Calculated properties

PBEsol gives CsLi2TaS4 (I-42m) a bulk modulus of 26 GPa.
PBEsol gives Ni4Mg3In5 (P-43m) a bulk modulus of 80 GPa.
PBEsol gives In4GaAs3Sb2 (R3m) a bulk modulus of 50 GPa.
PBEsol predicts that W2PtNi (Pmm2) has a bulk modulus of 305 GPa.
HSE06 gives Sc3VRu4 (P4/mmm) a bulk modulus of 183 GPa.
HSE06+D3(BJ) gives Sr4AgAs (P2/m) a bulk modulus of 20 GPa.
LDA predicts that In3GaAsSb3 (R3m) has a bulk modulus of 51 GPa.
PBEsol gives NaBaAs (P-6m2) a bulk modulus of 31 GPa.